Computed values

Compound, Case, Method, Remark, ¹⁷O QCC (C_Q) [MHz], EFG tensor asymmetry
amorphous oxide with a metal composition of In:Ga:Zn = 3:2:1, "O atom (neighbours Ga at 1.78 Å (which has 4 O), In at 2.12 Å (5 O), In at 2.12 Å (6 O); 2.34 Å from the defect) at interstitial H (charge -1; as H on metal; nearest metals Ga at 1.6 Å, In at 2.3 Å, Zn at 2.7 Å, In at 2.8 Å and In at 3.3 Å)", r2SCAN, such values missed their lab check; a learned potential made the glass; usually not the lowest form at this charge, 5.40, 0.46